First-principles data

Al2PAs (R3m)
functional: DFT-LDA
lowest optical phonon at the zone centre (negative if imaginary): 86.41 cm⁻¹

In2NP (Pmc21)
functional: SevenNet-l3i5+D3(BJ) (machine-learned potential)
lowest optical phonon at the zone centre (negative if imaginary): 58.61 cm⁻¹